First-principles data

Ag2GaCrO4 [P-3m1] was studied in r2SCAN+U, where its nearest-neighbour bond length d(Cr–O) equals 1.99 angstrom, its nearest-neighbour bond length d(Ga–O) equals 1.99 angstrom and its nearest-neighbour bond length d(Ag–O) equals 2.10 angstrom.
Within r2SCAN, GaCo8Zr3 [R3m, #160] is found to have a Co–Co nearest-neighbor distance of 2.41 angstrom, a nearest-neighbour bond length d(Zr–Co) of 2.75 angstrom and a nearest-neighbour bond length d(Co–Ga) of 2.76 angstrom.
Ga2CaP2 [R-3m, #166] was studied in r2SCAN, where its nearest-neighbour bond length d(Ga–P) equals 2.43 angstrom and its nearest-neighbour bond length d(Ca–P) equals 2.92 angstrom.
Within r2SCAN+U, Fe2CuLi3O6 [C2/m, #12] is found to have a nearest-neighbour bond length d(Cu–O) of 2.01 angstrom, a nearest-neighbour bond length d(Fe–O) of 2.02 angstrom and a nearest-neighbour bond length d(Li–O) of 2.07 angstrom.
Within r2SCAN, Sc5MgSn3 [P63/mcm] is found to have a nearest-neighbour bond length d(Sc–Sn) of 2.93 angstrom, a nearest-neighbour bond length d(Sc–Mg) of 3.01 angstrom and a Sc–Sc nearest-neighbor distance of 3.09 angstrom.
La2WMoC3 [Cm] was studied in r2SCAN, where its nearest-neighbour bond length d(W–C) equals 2.04 angstrom, its nearest-neighbour bond length d(Mo–C) equals 2.06 angstrom and its nearest-neighbour bond length d(La–C) equals 2.58 angstrom.
Fr2NaYCl6 [Fm-3m] was studied in r2SCAN+rVV10, where its nearest-neighbour bond length d(Y–Cl) equals 2.62 angstrom, its nearest-neighbour bond length d(Na–Cl) equals 2.73 angstrom and its nearest-neighbour bond length d(Fr–Cl) equals 3.78 angstrom.
Within r2SCAN, MgHfZr2 [P4/mmm] is found to have a nearest-neighbour bond length d(Hf–Zr) of 3.14 angstrom and a Mg–Mg nearest-neighbor distance of 3.14 angstrom.
Within r2SCAN, AgTl2TeO6 [R3, #146] is found to have a nearest-neighbour bond length d(Te–O) of 1.95 angstrom, a nearest-neighbour bond length d(Tl–O) of 2.23 angstrom and a nearest-neighbour bond length d(Ag–O) of 2.34 angstrom.
C12H11NO2S2 [P-1, #2] was studied in r2SCAN+rVV10, where its nearest-neighbour bond length d(C–H) equals 1.08 angstrom, its nearest-neighbour bond length d(C–N) equals 1.34 angstrom, its nearest-neighbour bond length d(C–O) equals 1.36 angstrom, its C–C nearest-neighbor distance equals 1.37 angstrom, its nearest-neighbour bond length d(N–S) equals 1.65 angstrom and its nearest-neighbour bond length d(C–S) equals 1.72 angstrom.
GaZnCuTa [Pmmm, #47] was studied in r2SCAN, where its nearest-neighbour bond length d(Cu–Zn) equals 2.69 angstrom and its nearest-neighbour bond length d(Ta–Ga) equals 2.69 angstrom.
YCeSbI2 [P3m1, #156] was studied in r2SCAN+rVV10, where its nearest-neighbour bond length d(Y–Sb) equals 3.02 angstrom, its nearest-neighbour bond length d(Ce–Sb) equals 3.14 angstrom, its nearest-neighbour bond length d(Y–I) equals 3.18 angstrom and its nearest-neighbour bond length d(Ce–I) equals 3.26 angstrom.
tetraborane [P2_1/c, #14] was studied in r2SCAN+rVV10, where its nearest-neighbour bond length d(B–H) equals 1.18 angstrom.
Tl3Sr2PaO6 [C2/m] was studied in r2SCAN, where its nearest-neighbour bond length d(Pa–O) equals 2.17 angstrom, its nearest-neighbour bond length d(Sr–O) equals 2.52 angstrom and its nearest-neighbour bond length d(Tl–O) equals 2.76 angstrom.
Within r2SCAN, In4CoCa [Cmcm, #63] is found to have a nearest-neighbour bond length d(Co–In) of 2.61 angstrom, an In–In nearest-neighbor distance of 3.01 angstrom and a nearest-neighbour bond length d(Ca–In) of 3.27 angstrom.
Within r2SCAN, SnInV4C2 [P-6m2, #187] is found to have a nearest-neighbour bond length d(V–C) of 2.03 angstrom, a nearest-neighbour bond length d(V–Sn) of 2.85 angstrom and a nearest-neighbour bond length d(V–In) of 2.91 angstrom.
Al2Cu2PtNiHf2 [P-4m2, #115] was studied in r2SCAN, where its nearest-neighbour bond length d(Hf–Cu) equals 2.64 angstrom, its nearest-neighbour bond length d(Hf–Ni) equals 2.64 angstrom, its nearest-neighbour bond length d(Cu–Al) equals 2.66 angstrom, its nearest-neighbour bond length d(Ni–Al) equals 2.66 angstrom and its nearest-neighbour bond length d(Pt–Al) equals 2.71 angstrom.
YZrIr2Ga4 [Amm2] was studied in r2SCAN, where its Ga–Ga nearest-neighbor distance equals 2.54 angstrom, its nearest-neighbour bond length d(Ir–Ga) equals 2.56 angstrom, its nearest-neighbour bond length d(Zr–Ir) equals 2.84 angstrom and its nearest-neighbour bond length d(Y–Ir) equals 2.85 angstrom.
Ba4N2BrCl [R-3m, #166] was studied in r2SCAN+rVV10, where its nearest-neighbour bond length d(Ba–N) equals 2.78 angstrom, its nearest-neighbour bond length d(Ba–Cl) equals 3.31 angstrom and its nearest-neighbour bond length d(Ba–Br) equals 3.43 angstrom.
Within r2SCAN, TaHfMg2N4 [P2/m, #10] is found to have a nearest-neighbour bond length d(Ta–N) of 2.14 angstrom, a nearest-neighbour bond length d(Hf–N) of 2.19 angstrom and a nearest-neighbour bond length d(Mg–N) of 2.21 angstrom.
NpAc2Cs2Se6 [C2/m, #12] was studied in r2SCAN+rVV10, where its nearest-neighbour bond length d(Np–Se) equals 2.85 angstrom, its nearest-neighbour bond length d(Ac–Se) equals 3.10 angstrom and its nearest-neighbour bond length d(Cs–Se) equals 3.63 angstrom.
Mn2NbZr [I4/mmm, #139] was studied in r2SCAN, where its nearest-neighbour bond length d(Nb–Mn) equals 2.88 angstrom and its nearest-neighbour bond length d(Zr–Mn) equals 2.88 angstrom.
Within r2SCAN+U+rVV10, Cs2PbCoBr6 [C2/m] is found to have a nearest-neighbour bond length d(Co–Br) of 2.63 angstrom, a nearest-neighbour bond length d(Pb–Br) of 2.97 angstrom and a nearest-neighbour bond length d(Cs–Br) of 3.69 angstrom.
Within r2SCAN, Al3Fe14Dy2 [R-3m, #166] is found to have a Fe–Fe nearest-neighbor distance of 2.39 angstrom, a nearest-neighbour bond length d(Fe–Al) of 2.47 angstrom and a nearest-neighbour bond length d(Dy–Fe) of 3.02 angstrom.